adsorbed Al(CH3CH(CH2)CH3)F on NiAl(110) with mixed Al/Ni termination by rev-vdW-DF2 -> shortest interfacial Al–Ni bond, adsorbate Al to surface Ni 2.45 angstrom, shortest Al-Al bond length at the adsorbate/surface interface 2.74 angstrom, shortest interfacial F–Al bond, adsorbate F to surface Al 1.94 angstrom, Al–C bond length in the adsorbate 1.97 angstrom, longest C–C bond in the adsorbed species 1.54 angstrom, Al–F bond length in the adsorbate 1.82 angstrom